Crystal, Symmetry, Functional, Remark, Formation energy from the elements [eV per atom]
Ta4Al23, P63/mmc, SevenNet-0 (machine-learned potential), -, -0.2
tetragonal BaSrTiS4, "I4mm, No. 107", PBEsol, -, -1.8
orthorhombic InB3PBi3, "Pmm2, No. 25", HSE06, doubtful: it includes the strain energy of another functional's geometry, 0.6
MoRu2Co, Cmcm, PBEsol, -, -0.1
orthorhombic Cd3Hg2Se4Te, "Imm2, No. 44", HSE06, -, -0.5
tetragonal Na2SrCdSb2, "P-4m2, No. 115", PBEsol, -, -0.5
Hf2Zr2S5Se3, Pm, r2SCAN+D3(BJ), -, -1.8
trigonal W2SSeTe2, "P3m1, No. 156", r2SCAN, doubtful: it includes the strain energy of another functional's geometry, -0.3
triclinic HfSnMo2O10, "P-1, No. 2", r2SCAN, -, -2.3
MgIn2GeN4, Pmm2, PET-OMAD-S (machine-learned potential), -, -0.1
rhombohedral Hg5Be2Te7, "R-3m, No. 166", BEEF-vdW, doubtful: it includes the strain energy of another functional's geometry, 0.2
SrMoSe4, I41/amd, HSE06, -, -0.9